DFT results

Task: estimate the MN12-SX result for Li6S2Se [No. 139] ((001) in-plane biaxial strain of +0.75%).
Answer: theoretical smallest direct gap 4.209 eV

Task: estimate the HSE06 result for BaNa2Mg [Fm-3m] (remark: without LO-TO splitting).
Answer: highest zone-center phonon frequency 134 cm⁻¹